DFT results

We ran vdW-DF-cx on Sr3MoO6 (P21/c) and found that its calculated bandgap energy is 2.26 eV.